{"compound": "HfSi2N4", "space_group": "No. 4", "method": "DFT (r2SCAN)", "volume [Å³/atom]": 12.4}